When Mg3Cd2ZnSe6 (P-4m2) is calculated with PET-MAD-S 1.6 (machine-learned potential), the B0 is 50 GPa.
When MgPb2Sn2Te5 (R3m) is calculated with PET-OMAD-S (machine-learned potential), the B0 is 41 GPa.
We ran r2SCAN meta-GGA on Nb4FeCu3 (P4/mmm) and found that its B0 is 180 GPa.
We ran MACE-MPA-0 (machine-learned potential) on Zn3WN4 (I-42m) and found that its B0 is 136 GPa.